formula	system	method	remark	result
GaMe3 adsorbed on AlN(10-10), with one F on each top Al and one H on each top N	intact molecule, surface coverage 1.08 nm^-2	r2SCAN+rVV10	not checked against measurements	adsorption energy (negative if bound) -0.74 eV
F2 adsorbed on fluorinated rutile SnO2(110), with 4.7 terminal F and 4.7 bridging F per nm²	coverage 0.78 per nm², intact	r2SCAN+rVV10	not checked against measurements; depends on the slab's thickness	adsorption energy (negative if bound) -0.19 eV
O3 on GaN(10-10) with NH2 on all top Ga sites and H on all top N sites, one per site	intact molecule, surface coverage 1.01 nm^-2	r2SCAN+rVV10	not checked against measurements; at best metastable, as a reacted form is lower in r2SCAN+rVV10	adsorption energy (negative if bound) -0.72 eV
CHCCHCO adsorbed on Rh(100)	-	rev-vdW-DF2	this method missed its lab check	adsorption energy (negative if bound) -4.52 eV; formation energy (against CH4(g), H2O(g) and H2(g)) 4.06 eV
Co(acac)3 adsorbed on Co/Si-terminated CoSi(100) precovered with 14.1 Si per nm²	1.56 nm² cell, acac: acetylacetonate	optB88-vdW//rev-vdW-DF2	the same calculation in rev-vdW-DF2 missed its lab check on clean surfaces; the surface itself rearranges	adsorption energy (negative if bound) -1.18 eV; change in adsorption energy from the clean surface (positive if weaker) 1.13 eV
Si2H6/Mo3Si(110) (Si-terminated, Si precoverage 8.9 nm⁻²)	periodic surface cell of 1.35 square nanometres	RPBE//rev-vdW-DF2	the same calculation in rev-vdW-DF2 missed its lab check on clean surfaces	adsorption energy (negative if bound) 0.22 eV
atomic I adsorbed on Si-terminated C54-TiSi2(111) precovered with 3.9 (Cp) per nm²	periodic surface cell of 1.82 square nanometres	rev-vdW-DF2	this method missed its lab check on clean surfaces; the surface itself rearranges; the layer has a lower arrangement that the search missed	adsorption energy (negative if bound) -2.14 eV
Al(N(CH3)2)F2 adsorbed on Al-terminated Ni2Al3(10-11)	-	r2SCAN+rVV10//rev-vdW-DF2	the same calculation in rev-vdW-DF2 missed its lab check	adsorption energy (negative if bound) -3.14 eV; formation energy (against Al(s), CH4(g), NH3(g), HF(g) and H2(g)) -3.93 eV
CF4 adsorbed on Ge(100)-(2×1), with one H on each dimer atom	coverage 0.78 per nm², intact	rev-vdW-DF2//r2SCAN+rVV10	not checked against measurements	adsorption energy (negative if bound) -0.14 eV
NH(ads) on bare monoclinic-phase HfO2(-111)	intact molecule, surface coverage 0.76 nm^-2	r2SCAN+rVV10	not checked against measurements	adsorption energy (negative if bound) -2.38 eV
MoF6 on clean hexagonal La2O3(0001)	intact molecule, surface coverage 0.83 nm^-2	HSE06-D3//r2SCAN+rVV10	not checked against measurements; partly dissociated, with a bond stretched by over 18%; at best metastable, as a reacted form is lower in r2SCAN+rVV10; a bond of the surface opens	adsorption energy (negative if bound) -3.13 eV
Ru(tmm)(CO)3 adsorbed on Al-terminated RuAl(100) precovered with 14.9 Al per nm²	1.61 nm² cell, tmm: trimethylenemethane	optB88-vdW//rev-vdW-DF2	the same calculation in rev-vdW-DF2 missed its lab check on clean surfaces; the surface itself rearranges; an adsorbed state may be short-lived; the layer is metastable	adsorption energy (negative if bound) -2.54 eV
Ti(N(CH3)2)2Cl2 adsorbed on Al-terminated γ-TiAl(110) precovered with 17.5 Al per nm²	periodic surface cell of 1.37 square nanometres	optB88-vdW//rev-vdW-DF2	the same calculation in rev-vdW-DF2 missed its lab check on clean surfaces	adsorption energy (negative if bound) -1.64 eV; change in adsorption energy from the clean surface (positive if weaker) 0.76 eV
chd adsorbed on Ru(0001) precovered with 1.3 dmpd per nm²	1.59 nm² cell, chd: 1,3-cyclohexadiene, dmpd: 2,4-dimethylpentadienyl	RPBE//rev-vdW-DF2	the same calculation in rev-vdW-DF2 missed its lab check on clean surfaces	adsorption energy (negative if bound) -0.28 eV
SiH2Cl2 adsorbed on the Ru/Si-terminated (110) facet of RuSi with CsCl-type structure at an Cl precoverage of 7.2 per nm²	periodic surface cell of 0.97 square nanometres	optB88-vdW//rev-vdW-DF2	the same calculation in rev-vdW-DF2 missed its lab check on clean surfaces; the layer rearranges into a higher form than its reference, and a lower one may exist	adsorption energy (negative if bound) -0.46 eV
SiMe3Cl adsorbed on bare rutile GeO2(110)	intact molecule, surface coverage 0.93 nm^-2	ωB97M-V//r2SCAN+rVV10	not checked against measurements; depends on the slab's thickness; at best metastable, as a reacted form is lower in r2SCAN+rVV10	adsorption energy (negative if bound) -1.08 eV